HSE06 predicts that trigonal Ca$_{4}$Tl$_{2}$O$_{5}$ (space group P$\bar{3}$m1) has a theoretical E$_{g}$ (direct) of 2.69 eV.

r2SCAN+U predicts that NaFe2F6 (space group P312) has a theoretical E$_{g}$ (direct) of 0.98 eV.

HSE06 predicts that tetragonal Mn$_{3}$Ba$_{2}$Sb$_{2}$Te$_{2}$ (space group P$\bar{4}$m2) has a theoretical E$_{g}$ (direct) of 1.20 eV.

HSE06 predicts that monoclinic TaHf$_{2}$LuO$_{8}$ (space group P2) has a theoretical E$_{g}$ (direct) of 5.93 eV.

HSE06 gives Re3SbTe3 (space group P-1) a theoretical E$_{g}$ (direct) of 0.76 eV.

HSE06 gives cubic LaNaCs$_{2}$I$_{6}$ (space group Fm$\bar{3}$m) a theoretical E$_{g}$ (direct) of 4.22 eV.

r²SCAN predicts that Cs2NaRuF6 (space group Fm-3m) has a theoretical E$_{g}$ (direct) of 0.86 eV.

GGA-PBE predicts that orthorhombic BeLiH$_{3}$ (space group Pnma) has a theoretical E$_{g}$ (direct) of 2.53 eV.

HSE06 predicts that SbSBr (space group P3m1) has a theoretical E$_{g}$ (direct) of 1.92 eV. Experiment gives SbSBr (Pnma) an optical gap of 2.22 eV (optical absorption).

HSE06 gives orthorhombic LuO$_{2}$H (space group Pnma) a theoretical E$_{g}$ (direct) of 5.52 eV and a calculated density of 8.25 g/cm³.

HSEsol predicts that cubic TlCsCl$_{2}$ (space group Fm$\bar{3}$m) has a theoretical E$_{g}$ (direct) of 5.07 eV, a theoretical E$_{g}$^SOC of 4.45 eV, a calculated density of 5.57 g/cm³ and an energy relative to competing phases of 36 meV/atom.

r2SCAN+U gives Na4NiOF4 (space group R-3m) a theoretical E$_{g}$ (direct) of 3.26 eV.

r2SCAN+rVV10 predicts that YBi2O3Cl3 (space group P21/m) has a theoretical E$_{g}$ (direct) of 3.76 eV.

HSE06 gives orthorhombic AuPtTlS$_{2}$ (space group Pnma) a theoretical E$_{g}$ (direct) of 0.85 eV.

HSE06 predicts that monoclinic CrO$_{3}$ (space group Cm) has a theoretical E$_{g}$ (direct) of 2.23 eV. Experimentally, CrO3 (Ama2) has an optical gap of 2.0 eV.

HSE06 gives NaMgCl3 (space group R-3) a theoretical E$_{g}$ (direct) of 6.78 eV.